Computed values

## Ta4Mo (I4/m, #87)
r2SCAN meta-GGA results
lightness (L*): 76
a* (CIELAB colour): 1
b*: 2
C*ab: 2